formula  symmetry  case  functional  result
calcium nickel germanide CaNi2Ge2  I4/mmm  -  DFT (PBE)  volume 16.8 Å³ per atom
α-cristobalite GeO2  P41212  +1% [110] uniaxial strain  SevenNet-0 (machine-learned potential)  energy relative to the unstrained cell 0.144 meV/atom; uniaxial stress, positive in tension 0.295 GPa